{"compound": "amorphous HfO2 film on a monolayer of MoS2", "system": "Hf atom (bonded to 5 O at 1.99 to 2.13 Å; 2.1 Å into the amorphous HfO2 from the interface) in a stack", "method": "HSE06 ΔSCF on HSE06+D3(BJ) geometries", "remark": "atoms' shifts narrowly missed their lab check; one small model of the interface; the frozen core made Hf's shifts 21% too large in test molecules", "Hf 4f core-electron binding energy shift (ΔCEBE), with the a-HfO2 interior average set to zero [eV]": -0.38}
{"compound": "clean C54-TiSi2(001)", "system": "reaction RuCpEt(CO)2 → C9H9O2Ru* + H* (by C-H scission; RuCpEt(CO)2 = dicarbonyl(cyclopentadienyl)(ethyl)ruthenium), lateral cell area: 1.57 nm²", "method": "rev-vdW-DF2//r²SCAN+rVV10", "remark": "r2SCAN+rVV10 missed its lab check on barriers; includes a rearrangement of the surface; the adsorbed molecule has a nearly broken bond; the slab has a lower form", "reaction barrier from the adsorbed state [eV]": 0.71}
{"compound": "Si2N2O", "system": "O primary knock-on atom (PKA), sinoite lattice with c < b < a, 2-fold Si-coordinated site, cell size 200 atoms, temperature 0 K, [0.31 -1 -0.4] knock-on, 80° off the vector to a bonded neighbour, N atom 4.1 Å ahead with a lateral offset of 0.8 Å", "method": "r²SCAN molecular dynamics", "remark": "this method missed its lab check in oxides", "displacement threshold Td for residual damage of any type [eV]": 12.5, "Ed (Frenkel defect, not necessarily of the primary knock-on atom) [eV]": 12.5}
{"compound": "monoclinic HfO2", "space_group": "#14", "system": "substitutional sulfur impurity at the oxygen site, 3-coordinate O site, mean O–Hf bond length 2.08 Å, spin-only moments 1 μB (charge +3) and 0 μB (charge +2)", "method": "HSE06 + one-dimensional multiphonon theory", "remark": "it has rearranged away from the named sites; one charge is never the lowest (negative U); the host also self-traps holes; the repulsion is overstated; such values missed their lab check badly, and real capture can be far faster", "direct multiphonon hole capture cross-section at 300 K, charge state +2 [cm²]": 7.7e-23, "direct multiphonon hole capture cross-section at 150 K, charge state +2 [cm²]": 2.1e-24, "direct multiphonon hole capture cross-section at 450 K, charge state +2 [cm²]": 4.1e-22, "hole capture coefficient Cp at 300 K by direct multiphonon capture, initial charge state +2 [cm³/s]": 5.1e-16, "thermal activation energy of σp near 300 K, hole capture by the defect in charge state +2 [eV]": 0.12}
{"compound": "an isolated pair of neutral Mn and I atoms", "system": "lowest electronic state found, relative to the separate atoms", "method": "scalar-relativistic r²SCAN", "remark": "not checked against measurements", "potential energy of interaction with the atoms 1.3 Å apart [eV]": 47.43, "potential energy of interaction with the atoms 1.4 Å apart [eV]": 30.99, "potential energy of interaction with the atoms 1.5 Å apart [eV]": 19.70, "potential energy of interaction with the atoms 1.6 Å apart [eV]": 12.15, "potential energy of interaction with the atoms 1.8 Å apart [eV]": 3.645, "potential energy of interaction with the atoms 2 Å apart [eV]": -0.139}
{"compound": "free-standing β-Ga2O3 (001) slab (C2/m phase) with 6 cation layers", "system": "indexing cell 12.2 × 3.0 × 5.8 Å, surface cell 2×1, H2O coverage per face: 1 per 37 Å²", "method": "r²SCAN+rVV10", "remark": "not checked against measurements", "layer-averaged bond length for cation layer 1 (layer 1 outermost, both faces averaged) [angstrom]": 1.945, "layer-averaged bond length for cation layer 2 (layer 1 outermost, both faces averaged) [angstrom]": 1.930, "layer-averaged bond length for cation layer 3 (layer 1 outermost, both faces averaged) [angstrom]": 1.930}
{"compound": "W", "space_group": "#229", "system": "substitutional magnesium", "method": "PBEsol + defect scattering theory", "remark": "spin-orbit coupling would change it", "dilute-limit defect resistivity per at.% [μΩ cm per at.%]": 5.26}
{"compound": "isolated slab with 6 metal-atom layers built from bulk ferroelectric Pca21 Hf0.5Zr0.5O2 in the (001) orientation", "system": "polar axis: c, cation order: alternating Hf/Zr planes, cell: 1×2 (53 Å²), adsorbates per cell: 2 OH⁻ (positive face) and 2 H⁺ (negative face)", "method": "LDA on r²SCAN+rVV10 geometries", "remark": "not checked against measurements; rough, as the bare film leaves this phase", "ΔE per surface charge pair added by H2O uptake, vs. the bare slab (negative if favorable) [eV]": -2.157}
{"compound": "a-InGaZnO (In:Ga:Zn = 4:1:1)", "system": "O atom (bonded to 3 In; 2.58 Å from the defect) at interstitial H (charge -1; as H on metal; nearest metals In at 1.8 Å, In at 2.0 Å, In at 2.4 Å, In at 3.2 Å and In at 3.6 Å)", "method": "LAK on r²SCAN geometries", "remark": "such values missed their lab check; a learned potential made the glass; the structure isn't a minimum in HSE06; usually not the lowest form at this charge; includes a lasting rearrangement of the glass; the sign means little, as η is near 1", "¹⁷O quadrupole coupling constant (C_Q) [MHz]": -4.35}
{"compound": "Mo", "space_group": "Im-3m", "system": "Re on Mo's site at the 1/2⟨111⟩ edge dislocation, Burgers vector 1/2⟨111⟩, line along ⟨112⟩, glide plane (110), one defect per 7.7 Å of line", "method": "r²SCAN on PBEsol geometries", "remark": "this method missed its lab check in other metals", "defect–dislocation binding energy, positive for attraction [eV]": 0.30}
{"compound": "clean (110) surface of RuAl", "system": "surface Ru atom (bonded to 6 Al and 4 Ru, and to N of the adsorbate; 0.2 Å above the adsorbate-free surface's top heavy atom) beside intact adsorbed SiH3(NMe2), at a coverage of 1.00/nm²", "method": "r²SCAN ΔSCF on r²SCAN+rVV10 geometries", "remark": "its lab check passed, but had no case like this; at best metastable, as a reacted form is lower", "binding energy offset of the ruthenium 3d5/2 photoemission peak from the substrate's own peak [eV]": 0.22, "initial-state component of the Ru 3d5/2 binding energy shift with respect to the substrate line [eV]": 0.34, "final-state contribution to the Ru 3d5/2 core-level shift relative to the substrate peak [eV]": -0.12}
{"compound": "Cl at an Al site of the [1-10] Σ3 (112) symmetric tilt grain boundary in ordered L1_2 Al3Sc", "system": "solute replacing Al at 1.1 Å from the GB plane, coverage of 1 atom per 1.64 nm²", "method": "r2SCAN meta-GGA", "remark": "not checked against measurements", "segregation energy relative to a substitutional site in bulk Al3Sc (negative = favorable segregation) [eV]": -1.10}